Simulation summary

Q: What does ωB97M-V//ωB97X-D3(BJ) give for the gas-phase dissociative ionization e⁻ + SiMe3(vinyl) → SiMe3 + C2H3⁺ + 2 e⁻ (remark: not checked against measurements)?
A: The thermochemical threshold E_th(0 K) is 12.82 eV.

Task: estimate the HSE06 (relaxed in HSE06) result for interstitial Cl in amorphous InGaZnO4 (cooled at 3 K/ps) (at a site where it rests at charge -1 as a chloride ion, with Cl bonded to Zn at 2.29 Å, Zn at 2.46 Å, Fermi level at the conduction band minimum, against ½Cl2) (remark: a learned potential made the glass; not checked against measurements; one site in one model).
Answer: defect formation energy, q = -1 -0.99 eV

Task: estimate the r2SCAN result for Fe on Si's site in alpha-Si3N4 in P31c (on the 6c site with 4 N neighbours at a mean 1.74 Å) (remark: this charge state isn't settled).
Answer: d_NN(Fe–N) at q = +1 1.78 Å and Fe dopant offset from the lattice site at q = +1 0.09 Å

Q: What does PBE0-D3(BJ)/SMD//B3LYP-D4 give for the aqueous cleavage of the Al-N bond of [Al(OH)3-NH2]⁻ (a cluster model of AlN in an alkali) by H2O2 (keeping its O-O bond) (3 additional explicit waters, etchant concentration 1 mol/L, via initial coordination of the entering group to the metal) (remark: this method missed its lab check; includes the metal's uptake of water; the metal may hold too few waters)?
A: The Gibbs free energy of the reactant complex relative to the separated reactants at 25 °C is -56.8 kJ/mol, the free energy of the Al–O bond-forming transition state TS1 relative to the isolated reactants at 25 °C is -17.5 kJ/mol, the ΔG(separated reactants → intermediate) at 25 °C, with the bond still intact and a new ligand other than water on the metal is -57.9 kJ/mol, the free energy of the second transition state (Al–N bond breaking) relative to the isolated reactants at 25 °C is -43.9 kJ/mol and the free energy of the product complex with respect to the isolated reactants at 25 °C is -68.3 kJ/mol.

Q: What does collision-limit rate theory on PBE0-D3(BJ)//ωB97X-D3(BJ) give for the exchange reaction CoCl2(g) + BH3(g) → CoHCl(g) + BH2Cl(g) (remark: not checked against measurements; no saddle was found, and the real rate may be far lower)?
A: The log10 of an upper limit on the rate constant (cm³ molecule⁻¹ s⁻¹) at 100 °C in the high-pressure limit is -15.5, the log10 of an upper limit on the rate constant (cm³ molecule⁻¹ s⁻¹) at 200 °C in the high-pressure limit is -13.8, the log10 of an upper limit on the rate constant (cm³ molecule⁻¹ s⁻¹) at 300 °C in the high-pressure limit is -12.8 and the log10 of an upper limit on the rate constant (cm³ molecule⁻¹ s⁻¹) at 400 °C in the high-pressure limit is -12.0.

Q: What does r2SCAN-D4//ωB97X-D3(BJ) give for the gas-phase ion-pair formation e⁻ + BF3(SMe2) → BF3⁻ + Me2S⁺ + e⁻ (remark: not checked against measurements)?
A: The thermochemical threshold E_th(0 K) is 9.27 eV.

Q: What does r2SCAN+rVV10 give for a single Co adatom on Cu(111) with In in a quarter of its top layer (remark: this method missed its lab check on metal adatoms; the added element's arrangement is assumed)?
A: The adatom binding energy relative to the free atom (negative = bound) is -3.417 eV.

Q: What does r2SCAN+rVV10 give for a t-ZrO2 (101) slab in vacuum (P42/nmc, 6 cation layers) (indexed with a = 3.6 Å, b = 3.6 Å, c = 5.2 Å, no adsorbates, Sr-doped in the second cation layer, 1 Sr on Zr sites and 1 O vacancy per 45 Å² cell) (remark: not checked against measurements; the k-mesh can miss a band edge)?
A: The IE (dopant-side face) is 6.29 eV, the ionisation potential of the surface furthest from the dopants is 7.14 eV, the surface electron affinity on the side of the slab closer to the dopants is 2.03 eV, the electron affinity (E_vac − E_C), far face is 2.88 eV and the computed E_g (counting any surface states) is 4.26 eV.

Task: estimate the DD-r2SCAN result for a vacancy of Si next to interstitial Li in diamond cubic Si in Fd-3m (net spin 3 μB at charge 0 and 2 μB at charge -1) (remark: the spin is unsure; such values missed their lab check).
Answer: E_rel (q = 0, from the q = -1 geometry) 0.16 eV, mean number of phonons emitted (Huang–Rhys factor) on relaxing in charge state 0 from the charge -1 geometry 10, effective harmonic phonon energy of the q = 0 potential energy curve in the 0/-1 configuration coordinate diagram 15 meV, E_rel (q = -1, from the q = 0 geometry) 0.17 eV, mean number of phonons emitted (Huang–Rhys factor) on relaxing in charge state -1 from the charge 0 geometry 9.6 and effective harmonic phonon energy of the q = -1 potential energy curve in the 0/-1 configuration coordinate diagram 18 meV

Q: What does RPBE on rescaled rev-vdW-DF2 geometries give for one sulfur atom incorporated in delta-phase Ni2Si at the silicon lattice site 0.6 Å below the (100) surface terminated by nickel (indexed with b < a < c, S off-site after relaxation) (remark: the same calculation in rev-vdW-DF2 missed its lab check on pure metals; the clean slab may be magnetic)?
A: The reaction energy for substituting S for Si, consuming H2S(g) and releasing H2(g) and Si(s) is -0.11 eV.

Q: What does r2SCAN give for a substitutional Sb impurity at the Si site in α-quartz silica (charge +1, atom: Si with 4 O at 1.60 to 1.67 Å, 3.2 Å from the defect)?
A: The ground-state Bader charge of Si is 3.23 e and the change in Si Bader charge relative to the perfect crystal is 0.00 e.

Q: What does r2SCAN ΔSCF on r2SCAN+rVV10 geometries give for a C atom (in C4F5; bonded to 2 F and C, and to Ir of the surface) of reacted hexafluorobutadiene (split into F (on Ir) and C4F5 (on Ir and O)) on Ir(111), with a quarter layer of O in fcc hollows (2×2) (coverage 0.98 per nm²) (remark: its lab check passed, but had no case like this; other products may be lower)?
A: The C 1s XPS peak position on a Fermi-referenced binding-energy scale calibrated with one measured line is 287.30 eV.

Task: estimate the ωB97M-V//ωB97X-D3(BJ) result for the gas-phase dissociation CrF2 → CrF + F (remark: not checked against measurements).
Answer: bond cleavage energy at 0 K 5.13 eV

Q: What does a collision-limit estimate on CCSD(T)//PBE0-D3(BJ) give for the gas-phase reaction TeH(OH) → TeH + OH (remark: not checked against measurements; spin-orbit coupling is treated only roughly)?
A: The upper limit of log10 k∞ (k∞ in s⁻¹) at 200 °C is -10.8, the upper limit of log10 k∞ (k∞ in s⁻¹) at 300 °C is -6.0 and the upper limit of log10 k∞ (k∞ in s⁻¹) at 400 °C is -2.7.

Task: estimate the ωB97M-V//ωB97X-D3(BJ) result for CO neutral loss (RhBr(CO)3⁻ → RhBr(CO)2⁻, gas phase) (remark: not checked against measurements).
Answer: dissociation energy at 0 K 0.60 eV

Task: estimate the r2SCAN+rVV10 result for adsorbed Ir cluster of size n = 3 on Mo(110) (energetically best arrangement flat on the substrate).
Answer: min. d(Ir–Ir), intracluster 2.71 Å, shortest adsorbate–Mo(surface) distance 2.42 Å, cluster charge by Bader (QTAIM) partitioning -2.29 e, cluster net spin magnetic moment from Hirshfeld analysis 0.0 μ_B and E_adh (vs. isolated cluster at its as-adsorbed geometry, positive if bound) 17.18 eV

Task: estimate the optB88-vdW//r2SCAN+rVV10 result for the reaction Hf(NMe2)4 → Hf(NMe2)3* + NMe2* (Hf(NMe2)4 = tetrakis(dimethylamido)hafnium) at a full inhibitor layer of trimethoxy(phenyl)silane (bound by SiPh(OMe)3 → SiC9H13O3* + ½ H2; 1.3 per nm²) on clean tungsten (110) surface (lateral cell area: 1.48 nm²) (remark: not checked against measurements).
Answer: E_TS relative to the separated reactants -0.13 eV, E_TS − E_IS, with the adsorbed state as initial state (IS) 1.17 eV, change in transition-state energy on inhibition, inhibited minus uninhibited, most favourable site on each surface 2.83 eV and reaction energy to the adsorbed products, relative to the separated reactants -1.13 eV

Task: estimate the optB88-vdW//rev-vdW-DF2 result for the reaction TiCpCl3* + H* → TiCl3* + CpH* on Si-terminated TiSi(210) (axes b < c < a) (remark: this method puts whole depositions too far uphill).
Answer: reaction energy for separately adsorbed reactants and products 0.43 eV

Task: estimate the a collision-limit estimate on ωB97M(2)//PBE0-D3(BJ) result for the gas-phase reaction GeH3(SiMe3) → GeH3 + SiMe3 (remark: not checked against measurements).
Answer: upper limit of log10 k∞ (k∞ in s⁻¹) at 200 °C -16.9, upper limit of log10 k∞ (k∞ in s⁻¹) at 300 °C -10.7 and upper limit of log10 k∞ (k∞ in s⁻¹) at 400 °C -6.5

Q: What does r2SCAN give for 4H-SiC:Ge (P63mc, 0.781% of Si sites, [Ge] = 3.8×10²⁰ cm⁻³) (uncharged dopants in a regular array, each on a hexagonal site next to 4 carbon atoms, r2SCAN lattice as before doping, 3m symmetry at the dopant, SOC ignored) (remark: not checked against measurements; another form is close in energy, and other methods may prefer it)?
A: The doping-induced valence band edge shift (aligned at the host cores) is 0.002 eV, the Bloch character retained by the valence band edge is 100 %, the Ge contribution to the valence band maximum is 0.3 %, the CBM shift upon doping, with host-core alignment is 0.006 eV, the fraction of spectral weight preserved at the conduction band edge is 99 % and the Ge contribution to the conduction band minimum is 0.5 %.

Q: What does scalar-relativistic r2SCAN give for a pair of neutral Si and Nb atoms in vacuum (zero of energy at infinitely separated atoms, lowest electronic state obtained) (remark: not checked against measurements)?
A: The interaction potential at an internuclear distance of 0.5 Å is 1119.4 eV, the interaction potential at an internuclear distance of 0.6 Å is 629.5 eV, the interaction potential at an internuclear distance of 0.7 Å is 386.1 eV, the interaction potential at an internuclear distance of 0.8 Å is 250.7 eV, the interaction potential at an internuclear distance of 0.9 Å is 165.3 eV and the interaction potential at an internuclear distance of 1 Å is 107.2 eV.

Q: What does PBEsol ΔSCF on HSE06 geometries give for a Si atom (bonded to 1 O at 1.66 Å and 3 Si at 2.34 to 2.46 Å; 2.9 Å from the defect's centre; 2.0 Å into the Si from the interface) at interstitial H (charge 0; spin moment 1 μB; 0.1 Å into the Si from the interface) in a stack of SiO2-covered Si(001) (model #2) (remark: atoms' shifts narrowly missed their lab check; one small model of the interface; the mean of any spin-split line; the frozen core made Si's shifts 12% too large in test molecules)?
A: The Si 2p core-level shift relative to the mean binding energy inside defect-free Si is 1.12 eV.

Q: What does HSE06-D3(BJ)//r2SCAN+rVV10 give for HfCl4 adsorbed on a full inhibitor layer of butylphosphonic acid (bound by BuPO3H2 + OH* → PC4H10O3* + H2O; 3.4 per nm²), less one molecule per cell, on amorphous TiO2 with 4.1 OH/nm² (lateral cell area: 1.46 nm²) (remark: not checked against measurements; a better pose may have been missed; one patch of a glass that a learned potential made; the reference layer relaxed to a lower form)?
A: The molecular E_ads, negative for exothermic adsorption is -1.44 eV.

Q: What does r2SCAN give for Ta in an interstitial position in 4H-silicon carbide (at the lowest point of the migration energy curve) (remark: a rival form or path lies close; not checked against measurements)?
A: The Ω_rel at q = 0 is 19.3 Å³.